Relaxed structures from a DFT study of interstitial Li at the 90° Shockley partial in C (Fd-3m)

They can include metastable forms and reference structures, such as a clean host or a free molecule. Learned potentials proposed many of the starting structures, and made any amorphous part.

The defect in the dipole's cell (C576Li, charge -1), relaxed in r2SCAN:
577
Lattice="12.3639 -12.4029 0.0097 13.8274 12.4029 -0.0127 0 0 10.0687" pbc="T T T"
C 12.932 -10.569 0.019
C 14.341 -10.037 0.019
C 9.918 -8.526 0.011
C 14.279 -8.493 0.013
C 11.366 -7.993 0.012
C 15.701 -7.961 0.009
C 6.919 -6.471 0.009
C 11.34 -6.442 0.009
C 15.685 -6.437 0.007
C 12.796 -5.926 0.009
C 12.814 -4.381 0.007
C 17.135 -4.415 0.005
C 5.401 -3.853 0.002
C 14.277 -3.875 0.005
C 18.575 -3.931 0.016
C 9.893 -3.845 0.004
C 18.599 -2.42 0.015
C 22.819 -2.403 0.015
C 9.955 -2.29 0.007
C 14.343 -2.332 0.001
C 2.364 -1.816 0.018
C 11.47 -1.791 0.005
C 2.203 -0.247 0.036
C 11.621 -0.244 0.015
C 0.719 0.264 0.021
C 4.983 0.316 0.048
C 13.104 0.259 0
C 13.244 1.806 0.002
C 22.396 1.757 0.009
C 4.836 1.893 0.008
C 8.995 1.932 0.018
C 14.731 2.312 -0.005
C 23.826 2.328 0.001
C 10.427 2.38 0.006
C 10.482 3.906 0.005
C 14.809 3.858 -0.002
C 20.756 4.341 -0.002
C 11.929 4.398 0.003
C 16.294 4.363 -0.004
C 11.952 5.93 0.004
C 16.315 5.92 -0.002
C 7.636 5.955 -0.001
C 9.075 6.45 0.014
C 13.398 6.442 0.001
C 17.786 6.44 -0.002
C 9.068 7.966 0.027
C 13.382 7.984 0.002
C 17.767 8.006 -0.003
C 10.496 8.477 0.005
C 14.821 8.505 0.001
C 14.76 10.052 0.002
C 11.856 10.55 -0.002
C 20.014 -1.918 0.067
C 20.087 -0.431 0.133
C 8.772 0.448 0.173
C 7.273 0.459 0.842
C 19.374 0.217 1.074
C 6.946 1.946 1.139
C 7.66 -3.819 1.233
C 7.672 -2.236 1.203
C 9.259 -1.742 1.248
C 22.099 -0.419 1.228
C 18.021 -0.344 1.22
C 15.272 0.237 1.238
C 19.746 1.677 1.225
C 15.431 1.781 1.249
C 16.957 2.273 1.243
C 8.325 2.478 1.248
C 5.482 4.463 1.231
C 10.768 -10.588 1.275
C 12.186 -10.051 1.276
C 12.113 -8.505 1.272
C 16.426 -8.468 1.262
C 9.155 -8.029 1.269
C 13.546 -7.982 1.271
C 9.13 -6.454 1.264
C 13.524 -6.441 1.268
C 17.84 -6.434 1.255
C 6.178 -5.948 1.266
C 10.602 -5.928 1.268
C 14.967 -5.926 1.266
C 19.283 -5.945 1.266
C 6.169 -4.354 1.258
C 10.615 -4.368 1.266
C 14.985 -4.394 1.264
C 19.285 -4.442 1.276
C 12.098 -3.862 1.266
C 16.432 -3.897 1.263
C 20.709 -3.924 1.309
C 16.487 -2.364 1.259
C 20.697 -2.398 1.335
C 3.132 -2.323 1.277
C 12.164 -2.315 1.266
C 17.929 -1.889 1.264
C 22.119 -1.9 1.281
C 4.591 -1.764 1.284
C 13.651 -1.81 1.261
C 13.783 -0.264 1.255
C 4.441 -0.2 1.345
C 9.512 -0.19 1.311
C 24.766 0.246 1.262
C 2.899 0.292 1.307
C 10.967 0.282 1.282
C 11.096 1.833 1.268
C 2.718 1.855 1.271
C 21.609 2.218 1.254
C 12.559 2.33 1.263
C 4.104 2.405 1.261
C 17.021 3.831 1.251
C 21.503 3.803 1.258
C 12.631 3.873 1.261
C 8.345 3.965 1.258
C 18.522 4.333 1.259
C 9.782 4.432 1.262
C 14.098 4.379 1.258
C 9.796 5.946 1.267
C 14.122 5.925 1.259
C 18.53 5.917 1.258
C 11.234 6.447 1.263
C 15.584 6.44 1.257
C 11.221 7.974 1.265
C 15.565 7.993 1.259
C 12.648 8.496 1.261
C 17.021 8.525 1.258
C 12.593 10.037 1.26
C 14.007 10.567 1.26
C 13.869 12.139 1.261
Li 20.79 0.461 2.1
C 7.369 -0.159 2.316
C 6.206 2.473 2.436
C 12.936 -10.568 2.537
C 14.343 -10.034 2.537
C 9.918 -8.528 2.53
C 14.28 -8.494 2.53
C 11.367 -7.994 2.529
C 15.702 -7.967 2.526
C 6.917 -6.478 2.523
C 11.34 -6.443 2.526
C 15.686 -6.441 2.524
C 8.39 -5.932 2.519
C 12.797 -5.927 2.526
C 17.121 -5.935 2.518
C 12.815 -4.382 2.524
C 17.132 -4.425 2.523
C 8.393 -4.345 2.51
C 18.571 -3.952 2.529
C 14.278 -3.875 2.522
C 5.432 -3.824 2.522
C 9.887 -3.84 2.525
C 18.582 -2.466 2.543
C 22.828 -2.407 2.538
C 9.939 -2.28 2.529
C 14.343 -2.334 2.519
C 5.392 -2.223 2.515
C 2.356 -1.818 2.531
C 11.464 -1.788 2.53
C 15.804 -1.839 2.516
C 7.019 -1.701 2.45
C 15.93 -0.29 2.501
C 24.11 -0.287 2.535
C 2.198 -0.247 2.543
C 11.614 -0.243 2.545
C 17.389 0.174 2.478
C 22.642 0.182 2.502
C 0.726 0.264 2.53
C 13.108 0.26 2.529
C 17.637 1.723 2.528
C 13.248 1.806 2.521
C 22.395 1.761 2.516
C 4.811 1.943 2.527
C 8.963 1.881 2.516
C 19.206 2.191 2.544
C 14.737 2.31 2.514
C 23.829 2.325 2.522
C 10.412 2.357 2.523
C 19.256 3.79 2.53
C 10.474 3.896 2.52
C 14.812 3.857 2.514
C 6.202 3.97 2.473
C 20.756 4.326 2.517
C 11.926 4.392 2.519
C 16.299 4.361 2.513
C 7.631 4.46 2.508
C 11.95 5.927 2.52
C 16.319 5.922 2.514
C 7.637 5.962 2.519
C 13.397 6.439 2.518
C 17.795 6.444 2.515
C 9.077 6.451 2.527
C 9.072 7.963 2.541
C 13.381 7.981 2.519
C 17.778 8.022 2.513
C 10.5 8.475 2.53
C 14.82 8.503 2.517
C 14.757 10.05 2.518
C 11.863 10.546 2.524
C 8.82 0.318 2.552
C 19.953 -1.907 2.685
C 5.033 0.446 2.699
C 19.583 -0.512 3.167
C 6.521 0.454 3.376
C 18.132 -0.456 3.639
C 6.85 1.935 3.671
C 10.767 -10.591 3.797
C 12.186 -10.053 3.796
C 12.112 -8.507 3.79
C 16.425 -8.463 3.789
C 9.162 -8.015 3.786
C 13.546 -7.983 3.789
C 9.136 -6.449 3.781
C 13.523 -6.443 3.786
C 17.843 -6.435 3.774
C 6.177 -5.95 3.781
C 10.604 -5.925 3.783
C 14.966 -5.929 3.783
C 19.283 -5.944 3.787
C 6.169 -4.358 3.777
C 10.617 -4.368 3.782
C 14.983 -4.4 3.782
C 19.29 -4.441 3.797
C 20.727 -3.954 3.822
C 12.1 -3.862 3.782
C 16.427 -3.907 3.781
C 7.655 -3.82 3.768
C 16.474 -2.386 3.781
C 3.123 -2.333 3.783
C 12.168 -2.316 3.783
C 7.664 -2.233 3.751
C 17.899 -1.938 3.776
C 22.1 -1.901 3.793
C 4.56 -1.765 3.78
C 13.655 -1.81 3.779
C 9.22 -1.742 3.808
C 13.791 -0.264 3.78
C 21.98 -0.336 3.774
C 4.292 -0.193 3.842
C 15.275 0.238 3.766
C 24.785 0.244 3.786
C 2.849 0.286 3.811
C 10.917 0.289 3.816
C 11.087 1.834 3.786
C 15.43 1.784 3.774
C 2.714 1.859 3.79
C 12.558 2.328 3.779
C 16.947 2.278 3.77
C 21.596 2.283 3.794
C 4.104 2.42 3.788
C 8.29 2.397 3.758
C 17.02 3.834 3.772
C 21.527 3.838 3.778
C 8.328 3.928 3.766
C 12.631 3.872 3.777
C 18.521 4.334 3.778
C 9.772 4.413 3.777
C 14.099 4.378 3.774
C 5.485 4.458 3.752
C 9.791 5.934 3.782
C 14.122 5.923 3.775
C 18.53 5.917 3.773
C 11.234 6.436 3.779
C 15.584 6.437 3.774
C 11.224 7.96 3.781
C 15.564 7.989 3.774
C 12.651 8.49 3.779
C 17.017 8.519 3.772
C 12.599 10.032 3.779
C 14.014 10.565 3.78
C 13.886 12.138 3.782
C 20.719 -2.456 3.859
C 9.365 -0.194 3.857
C 20.133 1.711 3.859
C 20.491 0.15 4.061
C 6.429 -0.178 4.83
C 9.914 -8.528 5.048
C 14.281 -8.492 5.049
C 11.364 -7.995 5.048
C 15.702 -7.96 5.044
C 6.918 -6.471 5.042
C 11.338 -6.443 5.044
C 15.688 -6.434 5.042
C 8.392 -5.933 5.036
C 12.796 -5.926 5.044
C 17.128 -5.927 5.036
C 8.398 -4.354 5.026
C 12.814 -4.381 5.042
C 17.143 -4.409 5.041
C 5.401 -3.853 5.036
C 14.279 -3.874 5.04
C 9.893 -3.846 5.039
C 22.83 -2.423 5.047
C 5.344 -2.295 5.028
C 9.955 -2.29 5.041
C 14.345 -2.331 5.038
C 11.47 -1.791 5.039
C 15.813 -1.837 5.031
C 6.796 -1.727 4.962
C 15.978 -0.292 5.001
C 24.106 -0.291 5.033
C 11.621 -0.244 5.049
C 17.523 0.183 4.961
C 22.654 0.181 5.01
C 13.106 0.259 5.035
C 17.682 1.731 5.002
C 13.246 1.806 5.036
C 22.378 1.753 5.048
C 4.836 1.893 5.042
C 14.735 2.311 5.031
C 23.818 2.325 5.045
C 10.426 2.38 5.039
C 6.208 2.452 4.968
C 19.263 3.807 5.038
C 10.482 3.906 5.038
C 14.811 3.857 5.033
C 6.198 3.958 5.001
C 20.756 4.342 5.035
C 7.63 4.447 5.023
C 11.929 4.397 5.036
C 16.298 4.361 5.031
C 11.952 5.928 5.038
C 16.316 5.918 5.032
C 7.637 5.95 5.032
C 9.079 6.439 5.046
C 13.399 6.44 5.036
C 17.788 6.437 5.032
C 13.383 7.981 5.037
C 17.768 8.005 5.03
C 10.503 8.462 5.039
C 14.823 8.504 5.035
C 14.762 10.05 5.038
C 11.862 10.539 5.036
C 12.936 -10.569 5.058
C 14.344 -10.036 5.056
C 18.592 -3.923 5.054
C 18.629 -2.396 5.063
C 2.365 -1.816 5.054
C 2.208 -0.247 5.075
C 0.728 0.263 5.063
C 4.984 0.316 5.082
C 8.995 1.932 5.051
C 19.255 2.227 5.054
C 9.076 7.945 5.061
C 20.083 -1.936 5.161
C 8.772 0.448 5.207
C 20.438 -0.453 5.491
C 7.272 0.459 5.876
C 7.672 -2.235 6.237
C 21.916 -0.45 6.165
C 6.946 1.946 6.173
C 10.758 -10.59 6.311
C 12.183 -10.053 6.312
C 12.111 -8.506 6.307
C 16.427 -8.469 6.297
C 9.149 -8.031 6.304
C 13.546 -7.982 6.305
C 9.128 -6.455 6.299
C 13.524 -6.441 6.302
C 17.84 -6.438 6.289
C 19.283 -5.954 6.3
C 6.178 -5.944 6.3
C 10.601 -5.929 6.302
C 14.969 -5.925 6.3
C 19.289 -4.456 6.311
C 6.169 -4.352 6.291
C 10.614 -4.368 6.3
C 14.987 -4.392 6.298
C 20.721 -3.971 6.349
C 12.097 -3.862 6.3
C 16.438 -3.894 6.297
C 7.66 -3.818 6.267
C 16.495 -2.357 6.292
C 3.133 -2.324 6.311
C 12.163 -2.315 6.3
C 17.947 -1.882 6.299
C 22.123 -1.949 6.312
C 4.592 -1.764 6.318
C 13.651 -1.81 6.295
C 9.259 -1.742 6.282
C 13.786 -0.264 6.287
C 18.084 -0.324 6.257
C 9.511 -0.19 6.344
C 15.281 0.239 6.269
C 24.754 0.241 6.296
C 2.902 0.291 6.343
C 10.966 0.283 6.315
C 11.095 1.834 6.301
C 15.437 1.782 6.282
C 2.72 1.855 6.306
C 21.542 2.211 6.305
C 12.558 2.33 6.296
C 16.969 2.273 6.28
C 4.105 2.404 6.296
C 8.325 2.477 6.282
C 17.026 3.832 6.286
C 21.494 3.811 6.293
C 12.631 3.873 6.295
C 8.345 3.963 6.292
C 18.525 4.337 6.297
C 9.783 4.429 6.297
C 14.097 4.38 6.292
C 5.482 4.46 6.266
C 9.798 5.938 6.303
C 14.122 5.925 6.293
C 18.53 5.92 6.291
C 11.235 6.442 6.299
C 15.584 6.44 6.291
C 11.224 7.967 6.302
C 15.566 7.993 6.293
C 12.65 8.492 6.297
C 17.021 8.525 6.292
C 12.594 10.032 6.296
C 14.007 10.565 6.296
C 13.866 12.136 6.298
C 20.72 -2.479 6.389
C 4.442 -0.2 6.38
C 19.896 1.696 6.355
C 19.543 0.155 6.49
C 7.369 -0.159 7.351
C 8.393 -4.343 7.544
C 5.392 -2.223 7.549
C 15.806 -1.836 7.546
C 7.019 -1.7 7.485
C 15.93 -0.286 7.53
C 24.054 -0.293 7.532
C 17.392 0.183 7.502
C 22.524 0.194 7.505
C 22.349 1.756 7.542
C 14.734 2.312 7.544
C 23.807 2.319 7.548
C 6.207 2.472 7.471
C 14.81 3.859 7.547
C 6.202 3.968 7.507
C 16.297 4.365 7.545
C 7.631 4.457 7.544
C 16.317 5.925 7.547
C 17.793 6.45 7.548
C 17.777 8.024 7.547
C 12.935 -10.569 7.569
C 14.343 -10.035 7.571
C 9.91 -8.531 7.562
C 14.28 -8.494 7.564
C 11.363 -7.997 7.562
C 15.702 -7.967 7.56
C 6.917 -6.47 7.558
C 11.338 -6.444 7.56
C 15.685 -6.442 7.558
C 8.39 -5.928 7.553
C 12.796 -5.927 7.56
C 17.121 -5.937 7.552
C 12.814 -4.382 7.558
C 17.132 -4.427 7.555
C 18.571 -3.96 7.56
C 14.278 -3.875 7.555
C 5.432 -3.823 7.556
C 9.887 -3.839 7.559
C 18.587 -2.475 7.565
C 22.826 -2.404 7.576
C 9.938 -2.279 7.563
C 14.343 -2.333 7.551
C 2.356 -1.819 7.566
C 11.463 -1.787 7.564
C 2.198 -0.247 7.576
C 11.613 -0.243 7.577
C 0.723 0.263 7.562
C 8.819 0.318 7.587
C 13.104 0.261 7.559
C 17.644 1.736 7.56
C 13.245 1.807 7.552
C 4.811 1.942 7.562
C 8.963 1.88 7.55
C 19.247 2.238 7.597
C 10.412 2.356 7.558
C 19.257 3.815 7.571
C 10.474 3.894 7.556
C 20.755 4.343 7.554
C 11.926 4.391 7.555
C 11.95 5.926 7.556
C 7.637 5.956 7.555
C 9.08 6.44 7.567
C 13.397 6.439 7.553
C 9.076 7.944 7.583
C 13.381 7.981 7.554
C 10.499 8.47 7.567
C 14.82 8.503 7.552
C 14.756 10.049 7.552
C 11.854 10.546 7.554
C 19.973 -1.945 7.663
C 5.034 0.445 7.734
C 19.659 -0.451 7.909
C 6.521 0.454 8.411
C 18.115 -0.448 8.651
C 6.85 1.934 8.705
C 10.756 -10.591 8.82
C 12.181 -10.054 8.824
C 12.11 -8.508 8.822
C 16.424 -8.464 8.823
C 9.161 -8.013 8.82
C 13.545 -7.984 8.822
C 9.136 -6.447 8.815
C 13.522 -6.443 8.819
C 17.841 -6.437 8.809
C 6.177 -5.945 8.816
C 10.604 -5.925 8.817
C 14.965 -5.929 8.816
C 19.282 -5.946 8.821
C 6.169 -4.355 8.812
C 10.617 -4.368 8.816
C 14.982 -4.398 8.815
C 19.284 -4.444 8.83
C 12.099 -3.862 8.816
C 16.427 -3.905 8.812
C 7.656 -3.819 8.803
C 16.476 -2.38 8.807
C 3.122 -2.332 8.817
C 12.167 -2.316 8.816
C 7.665 -2.232 8.785
C 17.908 -1.933 8.795
C 22.083 -1.884 8.828
C 4.56 -1.765 8.814
C 13.653 -1.81 8.811
C 9.22 -1.742 8.842
C 13.784 -0.262 8.808
C 21.953 -0.313 8.795
C 15.26 0.24 8.791
C 24.754 0.246 8.797
C 2.848 0.285 8.844
C 11.087 1.833 8.821
C 15.42 1.788 8.8
C 2.713 1.858 8.823
C 12.557 2.328 8.812
C 16.932 2.287 8.794
C 21.591 2.29 8.822
C 4.103 2.419 8.822
C 8.29 2.397 8.793
C 17.014 3.843 8.803
C 21.528 3.843 8.811
C 8.328 3.927 8.802
C 12.63 3.873 8.812
C 9.773 4.413 8.814
C 14.097 4.379 8.809
C 18.515 4.357 8.809
C 5.484 4.457 8.786
C 9.791 5.934 8.821
C 14.122 5.924 8.81
C 18.525 5.927 8.806
C 11.232 6.438 8.816
C 15.582 6.438 8.808
C 11.221 7.965 8.819
C 15.563 7.99 8.808
C 12.648 8.494 8.813
C 17.016 8.52 8.807
C 12.594 10.037 8.813
C 14.009 10.567 8.81
C 13.872 12.138 8.801
C 20.718 -3.949 8.851
C 20.7 -2.444 8.877
C 4.291 -0.193 8.876
C 9.365 -0.194 8.891
C 20.506 0.185 8.933
C 10.917 0.289 8.85
C 20.125 1.731 8.853
C 6.429 -0.178 9.865
C 6.796 -1.726 9.997
C 15.949 -0.291 10.024
C 17.458 0.182 9.984
C 17.644 1.742 10.017
C 19.217 2.26 10.04
C 6.208 2.453 10.002
C 6.198 3.959 10.036
C 8.393 -5.932 10.071
C 17.123 -5.93 10.07
C 8.398 -4.353 10.061
C 5.343 -2.295 10.063
C 15.808 -1.837 10.061
C 24.104 -0.281 10.052
C 22.648 0.194 10.06
C 19.253 3.824 10.056
C 7.63 4.45 10.058
